α-cristobalite SiO2(101) with a single-silanol density of 4.9 nm⁻², band of the Si-O stretch of O bonded to two Si (mixed with the O-Si stretch of SiH3 bonded to O; one mode per cell) at the reacting site after the step O-H* + SiH3(NiPr2) → O-SiH3* + HNiPr2, cell covering 1.6 square nanometres / r²SCAN+rVV10 (remark: the product may have lower forms) / bond length averaged over the stretching bonds: 1.609 Å / axial component of the bond's Cartesian interatomic force constant: 27.3 eV/Å² / band composition (share of the assigned motion): 43 %
AlN(10-10), with one NH2 on each top Al and one H on each top N, band of the antisymmetric Hf-N stretch of N bonded to two C and Hf (mixed with the rock of CH3 bonded to N; one mode per cell) at the reacting site after the step N-H* + Hf(NMe2)4 → N-Hf(NMe2)3* + HNMe2, 0.9 nm² cell / rev-vdW-DF2 (remark: the product may have lower forms) / bond length averaged over the stretching bonds: 2.093 Å
β-Si3N4(0001) with 6.0 NH2 and 6.0 NH per nm², band of the antisymmetric N-H stretch of hydrogen-bonded NH2 bonded to Si (one mode per cell) at the reacting site before the step N-MoF5* + N2H4 → N-MoF4(NHNH2)* + HF (earlier: MoF6 binds at N-H and loses F as HF; one surface proton had also moved), 1.5 nm² cell / PBEsol / bond length averaged over the stretching bonds: 1.025 Å
hydrogen-terminated germanium (100)-(2×1) with one hydrogen atom at each end of every dimer, band of the symmetric Mo-O stretch of O bonded to Mo (one mode per cell) at the reacting site after the step Ge-H* + MoO2Cl2 → Ge-MoO2Cl* + HCl, cell covering 1.3 square nanometres / rev-vdW-DF2 (remark: the product may have lower forms) / bond length averaged over the stretching bonds: 1.698 Å
otherwise H-passivated (11-20) surface of 4H-SiC, band of the C-Si stretch of SiH3 bonded to C (mixed with the motion of the slab's own bonds; one mode per cell) at the reacting site after the step SiH4(g) → SiH3* + H* (at two bonded surface atoms (bare Si and bare C)), cell covering 1.1 square nanometres / PBEsol (remark: the product may have lower forms) / bond length averaged over the stretching bonds: 1.905 Å
amorphous Ta2O5 with 4.7 OH per nm², band of the Ta-O stretch of OH bonded to Ta (mixed with the bend of OH bonded to Ta; the lower in wavenumber of 2 such; one mode per cell), 1.3 nm² cell / rev-vdW-DF2 (remark: one small patch, and a learned potential made the glass) / bond length averaged over the stretching bonds: 1.988 Å
Si(100)-(2×1), with one H on each dimer atom, band of the Hf-N stretch of N bonded to two C and Hf (mixed with the rock of CH3 bonded to N; 2 modes per cell) at the reacting site after the step Si-H* + HfCp(NMe2)3 → Si-Hf(C5H5)(NMe2)2* + HNMe2, 1.2 nm² cell / PBEsol (remark: the product may have lower forms) / bond length averaged over the stretching bonds: 2.017 Å
hydroxyl-terminated α-Al2O3(0001) (15.3 μ-OH/nm²), band of the antisymmetric Si-C stretch of CH3 bonded to Si (mixed with the rock of CH3 bonded to Si; 2 modes per cell) at the reacting site after the step O-H* + SiMe3(NMe2) → O-SiMe3* + HNMe2, cell covering 1.4 square nanometres / PBEsol (remark: the product may have lower forms) / bond length averaged over the stretching bonds: 1.882 Å
hydroxylated monoclinic HfO2(-111) with terminal and bridging OH densities of 2.3 and 2.3 nm⁻² respectively, band of the O-H stretch of hydrogen-bonded OH bonded to two Hf (one mode per cell) at the reacting site before the step OH* + aniline → NHPh* + H2O, cell covering 1.3 square nanometres / rev-vdW-DF2 / bond length averaged over the stretching bonds: 1.012 Å
hydrogen-covered (100) face of Si0.5Ge0.5 (2×1 phase, one H bound to each dimer atom), band of the Ge-H stretch of GeH bonded to Ge and two Si (one mode per cell) at the reacting site before the step Si-H* + HfCl4 → Si-HfCl3* + HCl, cell covering 1.2 square nanometres / PBEsol (remark: one random arrangement of the alloy) / bond length averaged over the stretching bonds: 1.547 Å